ZnSiN2 in R3m | SevenNet-l3i5+D3(BJ) (machine-learned potential) | bulk modulus 197 GPa
HgCd2S3 in P3m1 | GGA-PBEsol | bulk modulus 61 GPa